Computed values

Calculations on rhombohedral Be3Rh3Ni [R-3, no. 148] with r2SCAN meta-GGA yield a largest local moment of 0.83 Bohr magnetons, a saturation magnetisation μ_0M_s of 0.13 T, a magnitude of the spin polarisation P at the Fermi energy of 1 % and a lowest energy among non-FM spin configurations, referenced to FM of 7 meV per magnetic atom. Calculations on hexagonal TiMnNaI7 [P6_3mc, no. 186] with DFT (PBE) yield a largest local moment of 4.15 Bohr magnetons, a saturation magnetisation μ_0M_s of 0.00 T and a lowest energy among non-FM spin configurations, referenced to FM of -3 meV per magnetic atom. With r²SCAN+U, we obtain for orthorhombic Fe4BaO7 [Pmmn, no. 59] a largest local moment of 3.75 Bohr magnetons, a saturation magnetisation μ_0M_s of 0.00 T and a lowest energy among non-FM spin configurations, referenced to FM of -226.8 meV per magnetic atom. With r2SCAN meta-GGA, we obtain for orthorhombic RuMn2 [Pnma, no. 62] a largest local moment of 3.65 Bohr magnetons, a saturation magnetisation μ_0M_s of 0.00 T, a magnitude of the spin polarisation P at the Fermi energy of 0.0 % and a lowest energy among non-FM spin configurations, referenced to FM of -323 meV per magnetic atom. Calculations on UPtSn [F-43m] with r2SCAN meta-GGA yield a largest local moment of 2.02 Bohr magnetons, a saturation magnetisation μ_0M_s of 0.00 T, a magnitude of the spin polarisation P at the Fermi energy of 0.0 % and a lowest energy among non-FM spin configurations, referenced to FM of -39 meV per magnetic atom. Calculations on cubic Co2Ta4N [Fd-3m, no. 227] with r2SCAN meta-GGA yield a largest local moment of 1.34 Bohr magnetons, a saturation magnetisation μ_0M_s of 0.36 T, a magnitude of the spin polarisation P at the Fermi energy of 59 % and a lowest energy among non-FM spin configurations, referenced to FM of 35 meV per magnetic atom. Calculations on triclinic Fe4K13O17 [P-1, no. 2] with r²SCAN+U (remark: the magnetic order is undecided) yield a largest local moment of 2.34 Bohr magnetons, a saturation magnetisation μ_0M_s of 0.21 T and a lowest energy among non-FM spin configurations, referenced to FM of 1 meV per magnetic atom. With r²SCAN+rVV10, we obtain for orthorhombic CrTeBr [Pmmn, no. 59] (remark: the magnetic order is undecided) a largest local moment of 3.06 Bohr magnetons, a saturation magnetisation μ_0M_s of 0.45 T, a magnitude of the spin polarisation P at the Fermi energy of 66 % and a lowest energy among non-FM spin configurations, referenced to FM of 1 meV per magnetic atom. With DFT (PBE), we obtain for tetragonal FeSrF4 [I4/mcm, no. 140] a largest local moment of 3.35 Bohr magnetons, a saturation magnetisation μ_0M_s of 0.00 T and a lowest energy among non-FM spin configurations, referenced to FM of -1 meV per magnetic atom. Calculations on monoclinic CoNiF6 [C2/c, no. 15] with r²SCAN+U yield a largest local moment of 1.69 Bohr magnetons, a saturation magnetisation μ_0M_s of 0.37 T and a lowest energy among non-FM spin configurations, referenced to FM of 15 meV per magnetic atom. Calculations on rhombohedral U5C2PS2 [R-3m, no. 166] with r2SCAN meta-GGA (remark: the magnetic order is undecided) yield a largest local moment of 2.19 Bohr magnetons, a saturation magnetisation μ_0M_s of 0.67 T, a magnitude of the spin polarisation P at the Fermi energy of 32 % and a lowest energy among non-FM spin configurations, referenced to FM of 0.0 meV per magnetic atom. With r²SCAN+U, we obtain for FeCl3 [C2/m] a largest local moment of 3.84 Bohr magnetons, a saturation magnetisation μ_0M_s of 0.00 T and a lowest energy among non-FM spin configurations, referenced to FM of -27 meV per magnetic atom. In the lab, FeCl3 (rhombohedral) shows an ordered moment of 4.3 μB (for Fe, neutron diffraction). Calculations on triclinic Ag2RuO6As [P-1, no. 2] with DFT (PBEsol) yield a largest local moment of 0.76 Bohr magnetons, a saturation magnetisation μ_0M_s of 0.00 T and a lowest energy among non-FM spin configurations, referenced to FM of -16 meV per magnetic atom. Calculations on triclinic MnAsO4 [P-1, no. 2] with r²SCAN+U yield a largest local moment of 3.28 Bohr magnetons, a saturation magnetisation μ_0M_s of 0.00 T and a lowest energy among non-FM spin configurations, referenced to FM of -1.6 meV per magnetic atom. With r2SCAN meta-GGA, we obtain for orthorhombic La3Ca3Sb4 [Cmmm, no. 65] a largest local moment of 0.10 Bohr magnetons, a saturation magnetisation μ_0M_s of 0.04 T, a magnitude of the spin polarisation P at the Fermi energy of 11 % and a lowest energy among non-FM spin configurations, referenced to FM of 168 meV per magnetic atom. With r²SCAN+U, we obtain for monoclinic CoCuKF7 [Pc, no. 7] a largest local moment of 3.08 Bohr magnetons and a saturation magnetisation μ_0M_s of 0.00 T.